{"compound": "CaHfZn2", "space_group": "P4/mmm", "method": "DFT (r2SCAN)", "mean Ca Bader volume [Å³]": 14.7, "mean Hf Bader volume [Å³]": 17.4, "mean Zn Bader volume [Å³]": 24.8}
{"compound": "strontium rhodium platinum germanide SrRhPtGe₂", "space_group": "P4/nmm", "method": "DFT (r2SCAN)", "mean Sr Bader volume [Å³]": 17.4, "mean Rh Bader volume [Å³]": 20.4, "mean Pt Bader volume [Å³]": 24.8, "mean Ge Bader volume [Å³]": 16.6}